Simulation summary

Q: What does SevenNet-l3i5 (machine-learned potential) give for La₃RhIn₄ (No. 229)?
A: The Γ-point frequency of the computational cell's topmost phonon branch is 138.8 1/cm.

Q: What does PBEsol give for a neutral Cu vacancy in CuSeO4 (C2/c) (36-atom cell, from the pure elements)?
A: The E_form is 2.83 eV.

Task: estimate the HSE06 result for TiTa₂C₂ (No. 15).
Answer: DOS within ~0.2 eV of E_F 0.415 states/eV per atom

Task: estimate the AM05 result for neutral aluminum on the molybdenum site (AlMo) in MoAl₁₂ (No. 204) (52-atom supercell).
Answer: DOS within ~0.4 eV of E_F 0.320 states/eV per atom